Simulation summary

| crystal | space group | functional | remark | undoped carriers of each sign (300 K) [per cm³] | undoped carriers of each sign (600 K) [per cm³] | undoped carriers of each sign (900 K) [per cm³] |
|---|---|---|---|---|---|---|
| BiTeSe | C2/m, #12 | r²SCAN + spin-orbit coupling | The undoped crystal's own electrons and holes change the coefficient by 10 μV/K or more up to 10¹⁹ per cm³ at 300 K, up to 10²⁰ at 600 K and up to 10²⁰ at 900 K, and the second set's often at heavier doping and lower temperature too. Those values, of which some even have their sign reversed, hang on the gap, and on giving electrons and holes the same relaxation time. r2SCAN usually makes a gap too narrow. HSE06 gives these bands a gap of 0.04 eV | 2.2e+18 | 2.1e+19 | 6.7e+19 |